Simulation summary

Ge1 Hf1 Rh1 (Pnma), relaxed using the r2SCAN functional, b the shortest axis and c the longest; HSE; G/A (ballistic) across (001): 0.474 ×10¹⁵ S/m²; G/A (ballistic) across (100): 0.373 ×10¹⁵ S/m²; G/A (ballistic) across (010): 0.461 ×10¹⁵ S/m²; G/A (ballistic) across (110): 0.443 ×10¹⁵ S/m²; G/A (ballistic) across (101): 0.437 ×10¹⁵ S/m²; G/A (ballistic) across (011): 0.479 ×10¹⁵ S/m²
Au3Cd (Pm-3m), r2SCAN structure; LAK; G/A (ballistic) across (001): 0.850 ×10¹⁵ S/m²; G/A (ballistic) across (110): 0.891 ×10¹⁵ S/m²; G/A (ballistic) across (111): 0.868 ×10¹⁵ S/m²
Al1 Ge1 Sr1 (P-6m2), cell and coordinates from the r²SCAN meta-GGA; LAK (remark: the lattice has imaginary phonons at 295 K in one or more functionals); G/A (ballistic) across (0001): 0.293 ×10¹⁵ S/m²; G/A (ballistic) across (10-10): 0.404 ×10¹⁵ S/m²; G/A (ballistic) across (11-20): 0.401 ×10¹⁵ S/m²; G/A (ballistic) across (10-11): 0.373 ×10¹⁵ S/m²
Ca1 In2 Ni1 (Cmcm), structure optimized with r2SCAN, axes chosen so that b > c > a; r2SCAN with spin–orbit coupling; G/A (ballistic) across (001): 0.576 ×10¹⁵ S/m²; G/A (ballistic) across (100): 0.517 ×10¹⁵ S/m²; G/A (ballistic) across (010): 0.367 ×10¹⁵ S/m²; G/A (ballistic) across (110): 0.505 ×10¹⁵ S/m²; G/A (ballistic) across (101): 0.532 ×10¹⁵ S/m²; G/A (ballistic) across (011): 0.537 ×10¹⁵ S/m²
V3B4 (Immm), r2SCAN structure, axes a < b < c; LAK; G/A (ballistic) across (001): 0.716 ×10¹⁵ S/m²; G/A (ballistic) across (100): 0.888 ×10¹⁵ S/m²; G/A (ballistic) across (010): 0.785 ×10¹⁵ S/m²; G/A (ballistic) across (110): 0.797 ×10¹⁵ S/m²; G/A (ballistic) across (101): 0.881 ×10¹⁵ S/m²; G/A (ballistic) across (011): 0.781 ×10¹⁵ S/m²
Rh5 Si3 (Pbam), r²SCAN meta-GGA geometry, axes labelled b, a, c from longest to shortest; HSE; G/A (ballistic) across (111): 0.408 ×10¹⁵ S/m²
As2 Zr1 (Pnma), relaxed using the r2SCAN functional, b the shortest axis and c the longest; LAK; G/A (ballistic) across (111): 0.112 ×10¹⁵ S/m²
ZrCo2Si2 (I4/mmm); HSE (remark: not checked against measurements; this method has a lower state, which isn't used); G/A (ballistic) across (001): 0.696 ×10¹⁵ S/m²; G/A (ballistic) across (100): 0.463 ×10¹⁵ S/m²; G/A (ballistic) across (110): 0.442 ×10¹⁵ S/m²; G/A (ballistic) across (101): 0.499 ×10¹⁵ S/m²; G/A (ballistic) across (111): 0.472 ×10¹⁵ S/m²; direction-averaged specific Sharvin conductance: 0.544 ×10¹⁵ S/m²